Q: What does r2SCAN+rVV10 give for a Cl atom (bonded to Cl) of intact adsorbed Cl2 on clean m-ZrO2(-111) (coverage 0.75 per nm²) (remark: at best metastable, as a reacted form is lower)?
A: The d(Cl–Cl) is 2.07 angstrom and the height along the surface normal, measured from the adsorbate-free slab's topmost heavy atom is 2.2 angstrom.

Task: estimate the r2SCAN+rVV10 result for a Cl atom (bonded to Cl, and to Si of the surface) of intact adsorbed Cl2 on beta-Si3N4 (0001) (clean surface) (coverage 0.67 per nm²) (remark: the surface is metastable, as it has a lower form; at best metastable, as a reacted form is lower).
Answer: d(Cl–Cl) 2.14 angstrom, d(Cl–Si_surf) 2.33 angstrom and height along the surface normal, measured from the adsorbate-free slab's topmost heavy atom 1.3 angstrom